DFT results

Task: estimate the r²SCAN+D3(BJ)-ATM result for A15 Nb₃Pt.
Answer: density of states within about 0.4 eV of the Fermi level 1.050 states/eV per atom